Au6Cu5In, (001) film, about 13 Å thick ({110} on the underlying cubic axes), with Pt for the outermost Au; WC; work function: 5.04 eV
InSb5Se4Te5, neutral In antisite on the Te site (In_Te) (site 3 of 5) in a sheet, 30-site supercell; r2SCAN (remark: doubtful); work function: 4.21 eV
Pd2NiGe4 (R-3m), (11-20) surface, 5.8 Å film; r2SCAN; work function: 4.75 eV
(101)-oriented tetragonal Pt5Zn surface (P4/mmm, No. 123), film thickness 10.7 Å; r2SCAN; work function: 5.03 eV
(010)-oriented MnP-type vanadium monosulfide surface, film thickness 7.9 Å; r2SCAN; work function: 4.30 eV
Sr3CaZn2 (P4/mmm), (110) surface, 8.2 Å film; HSE12s; work function: 2.74 eV
(100)-oriented monoclinic GaIn3N6Sc2 surface (C2/m, No. 12), film thickness 14.4 Å; r²SCAN+SOC; work function: 4.11 eV
Zr3RhN (Cmcm), (110) surface, 6.2 Å film; MGGAC; work function: 3.05 eV
Hf3TaS2Se6 (P2/m), sheet, 2 layers; BEEF-vdW; work function: 5.22 eV
(11-20)-oriented rhombohedral CoRuSi2Ta2 surface (R-3m, No. 166), film thickness 5.9 Å; HSE06; work function: 4.46 eV
cubic GdP (gadolinium phosphide) (Fm-3m, No. 225), (110) surface plane, film thickness 10.0 Å; PBEsol; work function: 3.68 eV
(100)-oriented tetragonal AuRhZr surface (I4mm, No. 107), film thickness 8.5 Å; HSE06; work function: 3.82 eV
monoclinic S8Sn3Ta (C2/m, No. 12), 2D form, 1L; LDA; work function: 5.74 eV
(11-20)-oriented trigonal AlCuPt surface (P-3m1, No. 164), film thickness 4.2 Å; PBEsol; work function: 4.81 eV
(110)-oriented tetragonal Cu4Pt surface (I4/mmm, No. 139), film thickness 7.7 Å; PBEsol; work function: 5.01 eV
U2N3 (P-3m1), (0001) surface, 17.0 Å film; PBEsol+SOC; work function: 4.03 eV
(100)-oriented monoclinic Pd8SbTe2 surface (C2/m, No. 12), film thickness 14.2 Å; optPBE-vdW; work function: 4.69 eV
(11-20)-oriented trigonal AlLaSi2 surface (P-3m1, No. 164), film thickness 8.3 Å; r²SCAN+SOC; work function: 3.47 eV
(110)-oriented tetragonal AlCuNiZn surface (P4mm, No. 99), film thickness 8.2 Å; HISS (remark: doubtful); work function: 4.78 eV
(311)-oriented fcc iridium surface, film thickness 13.9 Å; LDA; work function: 5.61 eV [observed: Ir (fcc (A1), Fm-3m): work function 5.4 eV]
monoclinic Mn2S6Ta (C2/m, No. 12), 2D form, 1L; HSE06 (remark: doubtful); work function: 5.38 eV
(11-20)-oriented hexagonal GePdTi surface (P-6m2, No. 187), film thickness 8.5 Å; r2SCAN; work function: 4.39 eV
monoclinic HfSe2TaTe2 (Cm, No. 8), 2D form, 2L; rVV10 (remark: doubtful); work function: 4.57 eV
(101)-oriented tetragonal Nb5Se4 surface (I4/m, No. 87), film thickness 12.9 Å; HSE06; work function: 3.75 eV
Ta2Te3 (P21/m), sheet, 1 layer; rVV10; work function: 4.49 eV
(101)-oriented tetragonal BiF2Sr2 surface (I4/mmm, No. 139), film thickness 3.9 Å; HSE06; work function: 3.01 eV
(100)-oriented orthorhombic Sn2Ta surface (Fddd, No. 70), film thickness 5.6 Å; r2SCAN; work function: 4.58 eV
SrGaBi (Pnma), (110) surface, 8.4 Å film; r²SCAN+SOC; work function: 3.41 eV
(100)-oriented tetragonal As2BaPt2 surface (I4/mmm, No. 139), film thickness 6.7 Å; PBEsol; work function: 3.91 eV
(001)-oriented orthorhombic CrHf2N3 surface (Immm, No. 71), film thickness 9.2 Å; HSE06; work function: 3.71 eV
ThCd2 (P6/mmm), (11-20) surface, 5.0 Å film; r2SCAN; work function: 3.89 eV
(11-20)-oriented trigonal Co3Ni2Pd surface (P3m1, No. 156), film thickness 7.6 Å; HSE06 (remark: doubtful); work function: 4.33 eV